Computed values

crystal	space group	theory	average distance between Si and its 8 nearest neighbours [angstrom]	average distance between Ge and its 8 nearest neighbours [angstrom]
Th4Si3GeSe4	C2/m	r²SCAN	2.952	2.958